First-principles data

We ran r2SCAN+D3(BJ) on AlInSi$_{2}$S$_{6}$ (space group Cm) (+2.4% [100] uniaxial strain) and found that its lowest ω$_{opt}$(Γ) (< 0 if imaginary) is 68.65 cm-1.